DFT results

When nickel silicide (Ni3Si) [No. 139] is calculated with r2SCAN-L, the formation enthalpy is -0.3 eV/atom. In experiments on Ni3Si (Pm-3m), the formation enthalpy is -35.5 kcal/mol (298 K).

We ran DFT-PBEsol on F4 Se1 Te3 Y4 [No. 8] (remark: doubtful) and found that its electron effective mass is 0.42 m_e.

We ran DFT (r2SCAN) on Ga1 Sb1 Si1 [No. 164] (at the lattice parameters of GaGeSb) (remark: without LO-TO splitting) and found that its highest optical phonon frequency at Γ is 392 1/cm.

When Pd4AuSn intermetallic [No. 12] (+1.5% [001] uniaxial strain, lateral dimensions fixed) is calculated with DFT (r2SCAN), the theoretical bandgap is 0.0 eV.

We ran DFT-PBEsol on zinc gallium germanide (ZnGa3Ge4) [No. 44] and found that its DOS near EF (about ±0.2 eV) is 0.386 states/eV per atom.

When indium gallium aluminum nitride (InGaAl2N4) [No. 111] (at 5 GPa) is calculated with hybrid DFT (HSE06), the theoretical bandgap is 3.3 eV.

We ran PET-MAD-S 1.6 (machine-learned potential) on TiNbCAs [P63mc] and found that its elastic stiffness constant C44 is 152.5 GPa, its Hill-averaged Poisson ratio is 0.225, its polycrystalline longitudinal elastic wave velocity vl is 6.951 km s⁻¹, its transverse acoustic velocity vT in polycrystalline form is 4.142 km s⁻¹ and its Debye temperature from elastic wave velocities is 569.2 K.

We ran DFT-PBEsol on magnesium rhodium aluminum silicide (Mg3RhAl3Si2) [No. 189] and found that its DOS near EF (about ±0.2 eV) is 0.387 states/eV per atom.

We ran DFT (r2SCAN) on SrCu2GeS3Se [P1] and found that its V/N is 22 Å³ per atom.

We ran DFT (r2SCAN) on cubic RbTaO3 and found that its mean high-frequency relative permittivity is 5.153, its isotropically averaged refractive index n(λ → ∞) is 2.270 and its ne − no is 0.000.

We ran DFT-PBEsol on strontium palladium germanide (Sr2Pd3Ge) [No. 166] and found that its DOS near EF (about ±0.2 eV) is 0.462 states/eV per atom, its polycrystalline shear modulus in the Voigt-Reuss-Hill approximation is 28.07 GPa, its Young's modulus (Voigt–Reuss–Hill average) is 76.17 GPa, its elastic stiffness constant C11 is 145.6 GPa, its elastic stiffness constant C12 is 53.34 GPa and its elastic stiffness constant C13 is 62.01 GPa.

We ran DFT (r2SCAN) on barium lutetium oxide (Ba2Lu2O5) [No. 123] (+3% (001) biaxial strain) and found that its ΔE vs. the undeformed cell is 22.82 meV per atom and its mean in-plane stress σ∥ (positive = tensile) is 6.910 GPa.